Computed values

We ran r2SCAN+rVV10 on H2 adsorbed on TiN(111), with a full layer of O in the places of the next N, and H on one O in three (coverage 1.08 per nm², intact) (remark: an idealized termination) and found that its net charge of the adsorbed species by Bader partitioning is 0.00 e and its work function shift upon adsorption is 0.02 eV.
When an O atom (bonded to 1 In, 1 Ga and 1 Zn; 2.78 Å from the defect) at an O vacancy (charge 0; the missing O was bonded to 1 In, 2 Ga and 1 Zn; nearest metals Ga at 1.7 Å, Zn at 1.8 Å, In at 2.4 Å, Ga at 2.5 Å and Ga at 3.4 Å) in low-density a-InGaZnO4 model with ρ = 5.53 g·cm⁻³ is calculated with r2SCAN meta-GGA (remark: such values missed their lab check; a learned potential made the glass), the ¹⁷O quadrupolar coupling constant C_Q is 4.70 MHz and the EFG asymmetry parameter η is 0.50.
We ran harmonic transition-state theory on r2SCAN+rVV10//rev-vdW-DF2 on the reaction CO2* → CO* + O* on Si-terminated tetragonal MoSi2(112) (remark: the same calculation in rev-vdW-DF2 missed its lab check on barriers) and found that its log10 of the forward rate coefficient in s⁻¹ at 200 °C is 6.7, its log10 of the forward rate coefficient in s⁻¹ at 300 °C is 8.0, its log10 of the forward rate coefficient in s⁻¹ at 400 °C is 8.9, its log10 kb (s⁻¹ per site, unit coverages) at 300 °C is 7.5 and its log10 of the fraction of gas-phase collisions with the surface that lead to reaction at 300 °C is -0.8.
We ran ωB97M-V/SMD//B3LYP-D4 on the reaction of H2O2 with Si(OH)3–OSi(OH)3 (model compound for SiO2) in water that cleaves the Si–O linkage but not the reagent's O–O bond (plus 3 explicit H2O, etchant conc. 1 M, proceeding associatively) (remark: this method missed its lab check; the change with temperature is unreliable) and found that its Gibbs free energy of activation ΔG‡ at 80 °C for the greatest climb from the reactants or any previously reached minimum is 87.8 kJ/mol and its per-bond log10 TST rate (rate in s⁻¹) for 1 M etchant at T = 80 °C is -0.1.
When the reaction MoNI* + H* → MoN* + HI* on Mo/N-terminated β-Mo2N(001) is calculated with RPBE//rev-vdW-DF2 (remark: only an estimate, as no saddle converged), the Ea relative to separately adsorbed reactants is 2.75 eV.
We ran ωB97M-V/SMD//B3LYP-D4 on the second transition state in the aqueous oxidation of the Si-Si bond of Si(OH)3-SiH3 (a cluster model of silicon) by H2O2 (no further explicit waters, etchant at 1 mol/L, multistep oxidation; at this point: Si-O forms, Si-Si breaks, O-O breaks and H transfer) and found that its Wiberg bond order between the central Si and the leaving Si is 0.65, its IAO net charge q(Si) of the central atom is 1.62 e and its leaving Si atom charge (IAO) is 0.29 e.
We ran one-shot HSE06 on r2SCAN+rVV10 orbitals and geometries on a freestanding Hf0.5Zr0.5O2 membrane with (011) faces and 8 cation layers, derived from the polar oIII polymorph (Pca2_1) (P ∥ c, alternating Hf/Zr planes, 1 NH3(ads)/37 Å² on each face) (remark: not checked against measurements; includes the effect of the field from its faces' net charge; it may have no barrier to the lower form; rough, as the bare film leaves this phase; only metastable) and found that its ΔE per adsorbed NH3 with respect to the clean film (negative when adsorption is favored) is -0.257 eV.
We ran r2SCAN+rVV10 on Mo(C6H6)2 adsorbed on a full inhibitor layer of aniline (bound by aniline → C6H6N* + ½ H2; 2.0 per nm²) on bare W(110) (1.48 nm² cell) (remark: not checked against measurements; a structure isn't fully relaxed) and found that its energy of molecular adsorption, with negative values meaning bound is -0.92 eV.
When the etch step (*Ge)(*Si)GeCl2 + HCl(g) → (*Si)GeCl3 + *GeH (HCl breaking the Ge-Ge back bond; once the site has reacted with 1 Cl2) on (2×1) Si0.5Ge0.5(100) with one chlorine atom chemisorbed on each atom of the surface dimers (at the Ge that starts bonded to Cl at 2.18, Cl at 2.27, Si at 2.44 and Ge at 2.52 Å, whose 2.52 Å bond breaks, 1.22 nm² cell) is calculated with HSE06-D3(BJ)//r2SCAN+rVV10 (remark: r2SCAN+rVV10 missed its lab check on barriers; includes the strain of a crowded layer; one random arrangement of the alloy), the activation barrier relative to the adsorbed reactants is 1.60 eV, the energy of the transition state with respect to the infinitely separated reactants is 1.44 eV, the backward barrier is 1.73 eV and the Ea,overall (largest value of later-state energy minus earlier-state energy) is 1.60 eV.
We ran r2SCAN+rVV10 on a full inhibitor layer of (diethylamino)trimethylsilane (bound by SiMe3(NEt2) → SiC7H18N* + ½ H2) on clean Ru(0001) (1.57 nm² periodic slab, molecular surface concentration 1.9 nm⁻²) (remark: this method missed its lab check on layers' densities and losses) and found that its mean reaction energy per molecule is -1.26 eV and its re-adsorption reaction energy of the least strongly bound molecule is -1.08 eV.
We ran DFT (PBEsol) on the band of the symmetric N-H stretch of NH2 bonded to Si (4 modes per cell) at the reacting site after the step N-H* + HfCl4 → N-HfCl3* + HCl on (101)-oriented alpha-cristobalite SiO2 with 4.9 surface NH2 sites per nm² (cell area 1.6 nm²) (remark: not checked against measurements; one of several forms of this termination; the product may have lower forms) and found that its integrated IR absorption intensity per cell, polarised along the surface normal is 18 km/mol.
When the dissociation step *CH3CO → *CH3 + *CO on the (321) facet of Mo is calculated with RPBE//rev-vdW-DF2 (remark: not checked against measurements), the ΔE of reaction with adsorbates at infinite separation is -0.38 eV.
We ran r2SCAN-D4//ωB97X-D3(BJ) on electron-impact ion-pair formation from gas-phase ZnCl(O2CH) giving Zn(O2CH)⁺ and Cl⁻ (remark: not checked against measurements) and found that its thermochemical threshold at 0 K is 9.22 eV.
When IrCl(CO)2(a) → Ir(CO)2(a) + Cl(a) on the Ir(111) facet is calculated with optB88-vdW//rev-vdW-DF2 (remark: this method puts whole depositions too far uphill), the ΔE of reaction with adsorbates at infinite separation is 0.15 eV.
When the complex formed by a C substitutional on O and a Sn substitutional on Hf (C_O–Sn_Hf) in monoclinic hafnium(IV) oxide (P2_1/c) (q = +4, 3-coordinate O site, point group C1) is calculated with RPBE at r2SCAN's lattice, the average distance between the defect C atom and 3 neighboring O atoms is 1.298 Å.
We ran ωB97M-V/C-PCM//B3LYP-D4 on F⁻-induced Si–N bond scission in Si(NH2)2F-NHSiH3 (a cluster representing silicon nitride) in water (plus 6 explicit H2O, etchant conc. 1 M, proceeding associatively) (remark: this method missed its lab check) and found that its relative Gibbs energy of adduct IM7 at 25 °C (separated reactants = 0) is 45.9 kJ/mol, its Gibbs energy of the eighth transition state relative to the separated reactants (H transfer, 25 °C) is 47.8 kJ/mol, its Gibbs energy of the eighth intermediate relative to the separated reactants (adduct, 25 °C) is 47.4 kJ/mol and its free energy of the product complex with respect to the isolated reactants at 25 °C is -14.1 kJ/mol.